Task: estimate the PBEsol on HSE06 geometries result for a Si dangling bond (backed by three Si) (charge -1; 0.5 Å into the Si0.75Ge0.25 from the interface; nearest its centre are Si at 0.0 Å, Si at 2.4 Å and Si at 2.4 Å) in a stack of SiO2/strained-Si0.75Ge0.25(001) (in-plane lattice constant of Si) (remark: atoms' shifts narrowly missed their lab check; one small model of the interface; the alloy is an ordered stand-in).
Answer: defect-induced initial-state O 1s CLS of a single atom at 4.1 Å from the centre of the defect -0.31 eV

Task: estimate the r²SCAN+rVV10 result for polar orthorhombic (Pca21) Hf0.5Zr0.5O2 with Sc on 12.5% of the cation sites and W on 6.25% of the cation sites (stress-free, one quasi-random Hf13Zr13Sc4W2O64 cell).
Answer: mean static relative permittivity at constant strain 24.2, static k value along the long a-axis at fixed strain 20.4, static relative permittivity ε_r along the b axis at constant strain 26.3 and ε_cc(0) at fixed strain, c being the polar axis 25.7

Q: What does PBEsol ΔSCF on r²SCAN+rVV10 geometries give for a Cl atom (bonded to W; Cl-W 2.27 Å; one of 2 alike) of intact adsorbed WCl5 on Mo(110)-(2×1) with 0.5 ML of O in threefold hollow sites (coverage 0.89 per nm²) (remark: not checked against measurements; partly dissociated, with a bond stretched by over 18%; at best metastable, as a reacted form is lower; may include a change of magnetic state)?
A: The Cl 2p3/2 BE shift (after adding the work function of the surface without adsorbates, reference: Cl attached to H in HCl vapor) is -4.04 eV.

Q: What does r²SCAN + Boltzmann transport give for LuAlSi (space group Cmcm) (remark: this method missed its lab check)?
A: The ρ_ph along the a axis at 295 K is 10.4 μΩ cm, the phonon-limited electrical resistivity along b at 295 K is 25.6 μΩ cm, the ρ_ph along the c axis at 295 K is 13.3 μΩ cm and the phonon-limited electrical resistivity at 295 K, averaged over directions is 14.2 μΩ cm.

Task: estimate the HSE06 (partly with r²SCAN force constants) + T-matrix and Boltzmann transport result for Na_{C} in 4H-SiC (4H polytype, hexagonal (h) C site, charge +2, 1 unpaired electron, Na relaxed off the site, like an interstitial beside a vacancy, no free-carrier scattering, 1e20 defects/cm³, averaged over directions) (remark: the same calculation in r2SCAN missed its lab check on dopants that give free carriers; leaves out scattering by the defect's spin or reorientation; may not be converged in the phonon mesh; from a small supercell, whose images affect the defect strongly; rough, as a distortion around the defect is nearly unstable).
Answer: lattice thermal conductivity at 300 K with defect scattering from the mass difference only 435 W m-1 K-1

Task: estimate the HSE06 ΔSCF result for an N atom (bonded to 1 H at 1.00 Å and 3 Ga at 1.96 Å; bonded to the added H; 3.9 Å into the GaN from the interface at the Ga face (0001) of GaN) at interstitial H (charge +1; 5.0 Å into the GaN from the interface at the Ga face (0001) of GaN) in a stack of coherent epitaxial film of Al0.25Ga0.75N on the (0001) surface of GaN (remark: atoms' shifts narrowly missed their lab check; one small model of the interface; the alloy is an ordered stand-in).
Answer: N 1s BE shift (reference: mean line position inside defect-free GaN) 1.29 eV

Q: What does HSE06 ΔSCF on r²SCAN geometries give for an In atom (neighbours O at 2.02, 2.03, 2.06 and 2.14 Å; nearest metal In at 3.22 Å; 2.37 Å from the defect) at an O vacancy (charge +2; the missing O was bonded to 4 In; nearest metals In at 2.2 Å, In at 2.4 Å, In at 2.5 Å, In at 2.5 Å and In at 3.0 Å) in amorphous indium gallium zinc oxide with an atomic ratio of In:Ga:Zn = 3:2:1 (remark: not checked against measurements; a learned potential made the glass; without the cell's charged background, about 0.2 eV higher per unit of positive charge)?
A: The In 3d BE shift vs. mean In BE of the defect-free film is 0.53 eV.

Task: estimate the DD-RSH-CAM result for Li_{Al} in cubic ordered Ga0.25Al0.75P (space group No. 215) (an ordered alloy).
Answer: emission FWHM at 300 K for electron capture in charge state -1 0.37 eV

Task: estimate the HISS result for interstitial H atom in the vicinity of the a-La2O3/a-SiO2 interface (4.0 Å into the amorphous La2O3 from interface 1, bonded to 1 O at charge +2, bonded to 2 La at charge -1) (remark: one site in one model; its depth differs with its charge; the same calculation in HSE06 missed its lab check).
Answer: E_t − E_v (+1/-1), a-La2O3 3.75 eV

Q: What does r²SCAN on HSE06 geometries give for the V_{N}-In_{Ga} complex in wurtzite GaN (charge +2, spin 1/2, about Cs symmetry, nucleus: Ga with 3 N at 1.88 Å, 3.38 Å from the atom with the most spin) (remark: the isotropic part lacks core polarization; in a test radical the isotropic part was over 25% off the all-electron value)?
A: The ⁶⁹Ga isotropic hyperfine coupling is -42.7 MHz and the dipolar hyperfine coupling T(⁶⁹Ga) (A∥ = A_iso + 2T) is 12.1 MHz.

Task: estimate the DD-PBE0 on HSE06 geometries result for the Si_{Hf}-Si_{Hf} complex in zircon-type HfSiO4 (charge +2, spin 1, about C1 symmetry, nucleus: Hf with 8 O at 2.08 to 2.33 Å, 4.01 Å from the atom with the most spin) (remark: the isotropic part lacks core polarization).
Answer: isotropic component of the ¹⁷⁷Hf hyperfine tensor -8.27 MHz and ¹⁷⁷Hf dipolar HFC A_dip (A∥ = A_iso + 2A_dip) -0.26 MHz

Q: What does HSE06 ΔSCF on r²SCAN+rVV10 geometries give for a surface Hf atom (bonded to 4 O and 2 F, and to C of the adsorbate; 1.0 Å below the adsorbate-free surface's top heavy atom) beside intact adsorbed Ru(EtCp)2 on fluorinated monoclinic HfO2(001), with 7.6 bridging F per nm² (coverage 0.95 per nm²) (remark: its lab check passed, but had no case like this; one of several forms of this termination; the surface is metastable, as it has a lower form; less sure, as electrons probably drifted into a level that the hole pulls down; less sure for a transition metal in a compound)?
A: The ΔE_B(Hf 4f7/2) relative to the substrate line is 0.05 eV.

Q: What does transition-state theory on r²SCAN+rVV10 give for the reaction Si-Si + HCl → Si-Cl + H-Si of one molecule with one Si-Si bond in amorphous H12Si108 (a-Si:H, 10 at.% H) (at one 2.29 Å bond picked for a low transition state, with the attacked Si bonded to 4 Si, and the leaving Si to 4 Si at angles of 62°, 111° and 138° to the bond) (remark: not checked against measurements; a learned potential made the glass; may be several orders of magnitude too high; the attacked bond doesn't fully break; no tunnelling or back reaction)?
A: The log10 of the first-order rate constant in s⁻¹ at 25 °C for a molecule adjacent to the bond is 12.1.

Q: What does optB88-vdW//rev-vdW-DF2 give for CO2* on Rh(100) (remark: the same calculation in rev-vdW-DF2 missed its lab check)?
A: The energy of adsorption (negative = exothermic) is -0.40 eV and the reaction energy to form it from the gases H2O, CH4 and H2 is 1.47 eV.

Task: estimate the DFT-HSE06 result for the V_{Al}-N_{O} complex in theta-Al2O3 (charge +1, spin 1/2, on the Al site with 4 O at a mean 1.77 Å and the O site with 3 Al at a mean 1.83 Å, about C1 symmetry, nucleus: Al with 6 O at 1.83 to 2.00 Å, 2.7 Å from the atom with the most spin).
Answer: quadrupole coupling constant C_Q(²⁷Al) 3.86 MHz, asymmetry of the EFG tensor 0.71, net spin within the atom's Voronoi cell 0.015 electrons, PAW-sphere s spin population of the atom 0.004 electrons, atomic p spin population ρ_p (PAW sphere) 0.006 electrons and d-orbital spin population in the atom's PAW sphere 0.003 electrons

Task: estimate the r²SCAN+rVV10 result for orthorhombic antipolar HfO2 (space group No. 61, Pbca) containing yttrium on 12.5% of its cation sites and charge-balancing oxygen vacancies on 3.12% of its O sites (clamped to the polar phase's (001) plane at 0% biaxial strain, in its own lowest orientation, one quasi-random Hf28Y4O62 cell).
Answer: ECN of Y 6.7, average first-shell bond length of Y 2.283 angstrom, ECN of Hf 6.6, average first-shell bond length of Hf 2.127 angstrom, ECN of O 3.4 and average first-shell bond length of O 2.138 angstrom